Simulation summary

## monoclinic Sb$_{6}$S$_{3}$Se$_{2}$Te$_{4}$ (Cm), freestanding sheet, N = 2 layers
HSEsol results
remark: doubtful
ionization energy: 5.15 eV

## chalcopyrite CdSnSb$_{2}$(110), 13.8 Å thick film
HISS+SOC results
ionization energy: 4.97 eV